First-principles data

formula	space group	functional	remark	result
cubic GaAs (111)B/tetragonal LaOF (101) heterointerface, coincidence cell 2	-	r2SCAN+rVV10 with HSE06 band edges	-	valence band offset Ev(film) − Ev(substrate) 2.85 eV; conduction band offset Ec(film) − Ec(substrate) -2.24 eV
Lu₃Si₅ on an AlGaSb₂ (110) substrate	-	r²SCAN	-	interfacial energy γ 0.666 J m⁻²
W gate electrode on a-ZrO₂	-	r²SCAN	a learned potential made the glass; this method failed a lab check: effective work function on HfO₂	EWF 4.05 eV
ScOBr/Sb₂Te₃ bilayer	-	HSE06 with r2SCAN's spin-orbit shift	-	calculated band gap of the bottom layer 0.718 eV; calculated band gap of the top layer 4.83 eV
Sb2Te2Se on GeS	-	r2SCAN+rVV10 with HSE06 band edges	this method failed a lab check: barrier for holes	valence band offset Ev(bottom layer) − Ev(top layer) -0.291 eV
Ru(0001) on Hf-ended SrHfO3(101) (orthorhombic perovskite structure)	-	r2SCAN+rVV10	this method failed a lab check: a work of adhesion's change between two substrates	reversible work per unit area to separate the interface into two free surfaces 1.63 J m⁻²; work of adhesion (lesser of the work of separation and twice the metal surface energy) 1.63 J m⁻²; wetting angle 120 deg
orthorhombic YF₃ (010)/cubic SnTe (110) heterointerface	-	r2SCAN+rVV10 with HSE06 band edges	-	valence band offset Ev(film) − Ev(substrate) -6.21 eV; conduction band offset Ec(film) − Ec(substrate) 3.85 eV
fcc Au (100)/orthorhombic LaYO₃ (100)	-	r2SCAN+rVV10	this method failed a lab check: work of separation	work per unit area to separate the interface into two free surfaces 1.13 J m⁻²
GaAs₁₋ₓPₓ (x = 0.5)/In₀.₁₈₇₅Ga₀.₈₁₂₅As₀.₈₁₂₅P₀.₁₈₇₅ heterostructure, coherently strained to (001)-oriented GaAs₀.₅P₀.₅	-	HSE06+SOC	-	conduction band offset Ec(second layer) − Ec(first layer) -0.389 eV; valence band offset Ev(first layer) − Ev(second layer) -0.299 eV; calculated band gap of the first layer 2.00 eV; calculated band gap of the second layer 1.32 eV
Cmcm SnSe(010) on Fm-3m Rb2O(100)	-	r2SCAN+rVV10	-	work per unit area to separate the interface into two free surfaces 0.371 J m⁻²; shortest interatomic distance across the interface 3.46 Å; interface dipole potential 2.45 eV
P63mc GaN(11-20) on Pbcn MgNb2O6(100)	-	r2SCAN+rVV10 with HSE06 band edges	-	valence band offset Ev(film) − Ev(substrate) 1.99 eV; conduction band offset Ec(film) − Ec(substrate) 0.00827 eV
P21/m MoTe2(001) on P63/mmc Al5C3N(0001)	-	r2SCAN+rVV10	this method failed a lab check: work of separation	work per unit area to separate the interface into two free surfaces 0.377 J m⁻²
cubic Cu₃VS₄ (110)/cubic GaSb (110) heterointerface	-	r2SCAN+rVV10 with HSE06 band edges	-	valence band offset Ev(film) − Ev(substrate) -0.774 eV; conduction band offset Ec(film) − Ec(substrate) 0.613 eV
trigonal CaMg₂As₂ (0001)/tetragonal CuGaS₂ (110) heterointerface	-	r2SCAN+rVV10 with HSE06 band edges	-	valence band offset Ev(film) − Ev(substrate) 0.189 eV; conduction band offset Ec(film) − Ec(substrate) -0.152 eV
cubic InAs (110)/orthorhombic MgB₇ (001), coincidence cell 2	-	r2SCAN+rVV10	-	work per unit area to separate the interface into two free surfaces 1.89 J m⁻²; shortest interatomic distance across the interface 2.04 Å; interface dipole potential 0.220 eV
hexagonal AuSn (101̄0)/hexagonal NbN (101̄0)	-	r2SCAN+rVV10	-	work per unit area to separate the interface into two free surfaces 1.08 J m⁻²; shortest interatomic distance across the interface 2.20 Å; work function difference (film minus the substrate) -1.23 eV
orthorhombic ScGe (010)/cubic IrP₃ (110)	-	r2SCAN+rVV10	-	shortest interatomic distance across the interface 2.38 Å; interface dipole potential -1.98 eV
MAX-phase Ti₂AlN (0001)/tetragonal ZnSiAs₂ (110)	-	r2SCAN+rVV10	this method failed a lab check: work of separation	work per unit area to separate the interface into two free surfaces 3.28 J m⁻²
rhombohedral Ni₃S₂ (101̄1)/orthorhombic Ta₃N₅ (001)	-	r2SCAN+rVV10	this method failed a lab check: work of separation	work per unit area to separate the interface into two free surfaces 1.21 J m⁻²
rock-salt MgO (100)/hexagonal GaS (0001) heterointerface	-	r2SCAN+rVV10 with HSE06 band edges	-	valence band offset Ev(film) − Ev(substrate) -0.307 eV; conduction band offset Ec(film) − Ec(substrate) 4.11 eV
P213 ZrOS(100) on R-3m RbLuO2(0001), fit 2	-	r2SCAN+rVV10	-	work per unit area to separate the interface into two free surfaces 0.366 J m⁻²; shortest interatomic distance across the interface 2.92 Å; interface dipole potential 2.58 eV
TaN (112̄0) (P6̄2m) on top of orthorhombic Zn₂SnO₄ (010) [spinel (110)]	-	r2SCAN+rVV10 with HSE06 band edges	this method failed a lab check: a barrier's change between two metals on one substrate	n-type barrier height 0.901 eV; p-type barrier height 1.91 eV
orthorhombic RuB₂ (110)/trigonal CaZn₂As₂ (0001), coincidence cell 4	-	r2SCAN+rVV10	-	shortest interatomic distance across the interface 2.19 Å; interface dipole potential 1.16 eV
cubic AcH₂ (111) on top of α-BaCu₂S₂ (101)	-	r2SCAN+rVV10 with HSE06 band edges	this method failed a lab check: a barrier's change between two metals on one substrate	n-type barrier height 0.256 eV; p-type barrier height 1.78 eV
Y₄C₅	#55	r2SCAN+rVV10	-	net spin moment 0.00 μB per atom
orthorhombic NiGe (011) on top of trigonal Se (101̄0)	-	r2SCAN+rVV10 with HSE06 band edges	this method failed a lab check: a barrier's change between two metals on one substrate	n-type barrier height 1.15 eV; p-type barrier height 0.424 eV
cubic TiN (100)/cubic CrN (100)	-	r2SCAN+rVV10	-	shortest interatomic distance across the interface 2.10 Å; interface dipole potential -0.642 eV
a-SiO₂/a-HfO₂ (oxide layer: 75% Dy + 25% Sn)	-	r²SCAN	a learned potential made the glass	ΔVT -0.245 V; change in thickness on adding the layer 2.59 Å; energy per cation relative to the crystalline oxide 0.143 eV
MoSi₂N₄/MoTe₂ bilayer	-	r2SCAN+rVV10 with HSE06 band edges	-	conduction band offset Ec(top layer) − Ec(bottom layer) 0.0749 eV
Fm-3m YB12(100) on Pnma La2TiO5(100), fit 3	-	r2SCAN+rVV10	this method failed a lab check: work of separation	work per unit area to separate the interface into two free surfaces 1.80 J m⁻²
fcc Au (111)/orthorhombic Al₄CO₄ (110)	-	r2SCAN+rVV10	-	shortest interatomic distance across the interface 2.31 Å; interface dipole potential -0.0703 eV
tetragonal TiAl (001) on top of hexagonal TlInS₂ (0001)	-	r2SCAN+rVV10 with HSE06 band edges	this method failed a lab check: a barrier's change between two metals on one substrate	n-type barrier height -0.0854 eV; p-type barrier height 0.869 eV